crystal; space group; case; method; remark; result
Hg2SeS; No. 115; -2.4% (100) biaxial strain; Stillinger-Weber (force field); -; "energy relative to the unstrained cell 8.956 meV/atom; mean in-plane stress, positive in tension -2.245 GPa"
Pb2STe; No. 25; -1.5% (100) biaxial strain; DFT-PBEsol; -; "energy relative to the unstrained cell 3.331 meV/atom; mean in-plane stress, positive in tension -1.180 GPa"
SnGe3Si12; R3m; +1.5% biaxial strain in the (0001) plane; DFT-PBEsol; -; "energy relative to the unstrained cell 5.248 meV/atom; mean in-plane stress, positive in tension 2.649 GPa"
Ta2WRu9; No. 123; -1% (001) biaxial strain; SevenNet-0 (machine-learned potential); -; "energy relative to the unstrained cell 1.403 meV/atom; mean in-plane stress, positive in tension -1.510 GPa"
Cd2STe; R3m; +3% uniaxial strain along [1-100], other dimensions held; PET-MAD-S 1.6+D3(BJ) (machine-learned potential); -; "energy relative to the unstrained cell 5.797 meV/atom; uniaxial stress, positive in tension 2.033 GPa"
A15 Mo3Ga; Pm-3n; +2.25% biaxial strain in the (001) plane, other dimensions held; MACE-MPA-0 (machine-learned potential); -; "energy relative to the unstrained cell 28.38 meV/atom; mean in-plane stress, positive in tension 12.13 GPa"
L10 TiGa; No. 123; -1.2% (001) biaxial strain; PET-MAD-S 1.6 (machine-learned potential); -; "energy relative to the unstrained cell 2.738 meV/atom; mean in-plane stress, positive in tension -2.493 GPa"
ZnV2O6; C2; +0.75% biaxial strain in the (001) plane; DFT-r2SCAN; doubtful: it includes the strain energy of another functional's geometry; energy relative to the unstrained cell 0.723 meV/atom
ZrTi3O8; No. 10; -3% biaxial (010) strain at constant perpendicular cell length; GFN1-xTB (tight binding); -; "energy relative to the unstrained cell 21.15 meV/atom; mean in-plane stress, positive in tension -12.30 GPa"
InGaSc2N4; No. 160; +3% biaxial (0001) strain at constant perpendicular cell length; CHGNet 0.3.0 (machine-learned potential); -; "energy relative to the unstrained cell 20.01 meV/atom; mean in-plane stress, positive in tension 6.955 GPa"
Sn3S2Se; No. 12; uniaxially strained by +2% along [001]; rev-vdW-DF2; -; "energy relative to the unstrained cell 1.758 meV/atom; uniaxial stress, positive in tension 1.155 GPa"
NiO; R-3m; +2% uniaxial strain along [11-20], other dimensions held; rigid-ion Morse (force field); -; "energy relative to the unstrained cell 3.803 meV/atom; uniaxial stress, positive in tension 6.465 GPa"